| formula | symmetry | system | theory | calculated band gap [eV] | experiment |
|---|---|---|---|---|---|
| demicheleite-(Cl) (BiSCl) | Pnma | +3% biaxial strain in the (001) plane | PBE+D3(BJ) | 1.67 | unstrained BiSCl (SbSI type, Pnma): band gap = 1.89 eV |
| ordered Ca0.5Sr0.5TiO3 | P4mm, no. 99 | - | hybrid DFT (HSE06) | 3.34 | - |